Compound	Symmetry	System	Functional	Remark	²⁹Si Fermi contact term [MHz]	A_dip(²⁹Si) (A∥ = A_iso + 2A_dip) [MHz]
beta-Si3N4	P63/m	B on Si's site next to B on Si's site, charge -1, spin 1/2, about Cs symmetry, nucleus: Si with 4 N at 1.73 to 1.76 Å, 3.28 Å from the atom with the most spin, mean of 4 alike	PBEsol on HSE06 geometries	the isotropic part lacks core polarization	3.39	-0.50
c-silicon	-	Zn_Si-Zn_Si pair, charge +1, spin 1/2, about C2h symmetry, nucleus: Si with 4 Si at 2.35 to 2.36 Å, 3.82 Å from the atom with the most spin, mean of 2 alike	DD-PBE0 on HSE06 geometries	probably depends on the cell's size; sensitive to the k-mesh; the isotropic part lacks core polarization	-3.21	-2.22